orthorhombic Li₅Te₂Br (space group #44) / r²SCAN / magnetic moment per atom: 0.00 μB/atom